DFT results

crystal  space group  system  method  result
CoNi2Zn  R-3m  (11-20) surface, 3.8 Å film  GGA-PBEsol  mean distance to the nearest neighbour 2.360 Å; distance between the film's outermost nuclei 2.752 Å; shortest distance between two atoms 2.179 Å
PtSnTe  Pca21  (100) surface, 6.5 Å film  r2SCAN meta-GGA  mean distance to the nearest neighbour 2.580 Å; distance between the film's outermost nuclei 4.958 Å; shortest distance between two atoms 2.524 Å
Sr2CuGa(11-20)  No. 160  8.7 Å thick film  r2SCAN meta-GGA  mean distance to the nearest neighbour 2.777 Å; distance between the film's outermost nuclei 6.502 Å; shortest distance between two atoms 2.419 Å
Ti5VRh6(001)  No. 71  12.1 Å thick film  r2SCAN meta-GGA  mean distance to the nearest neighbour 2.570 Å; distance between the film's outermost nuclei 10.53 Å; shortest distance between two atoms 2.477 Å
CoNi3(11-20)  No. 187  4.9 Å thick film  GGA-PBEsol  mean distance to the nearest neighbour 2.374 Å; distance between the film's outermost nuclei 3.502 Å; shortest distance between two atoms 2.344 Å
ordered Hf0.5Ti0.5C  -  (100) slab, approximately 10 Å thick, {110} in cubic notation, with niobium replacing the outermost titanium  GGA-PBEsol  mean distance to the nearest neighbour 2.127 Å; height between the outermost atoms 7.839 Å; distance from a replaced site to the nearest atom of the rest of the film 2.018 Å
V2MoCr(110)  No. 225  6.3 Å thick film  r2SCAN meta-GGA  mean distance to the nearest neighbour 2.536 Å; distance between the film's outermost nuclei 4.268 Å; shortest distance between two atoms 2.518 Å
Y3Co2(0001)  No. 164  11.6 Å thick film  GGA-PBEsol  mean distance to the nearest neighbour 2.744 Å; distance between the film's outermost nuclei 9.622 Å; shortest distance between two atoms 2.728 Å